Task: estimate the derived from perturbation theory for the dielectric response (r2SCAN) result for monoclinic BiRuTe (bismuth ruthenium telluride) [P2₁/c].
Answer: largest principal refractive index 5.22 and average transverse effective charge of bismuth 3.56 e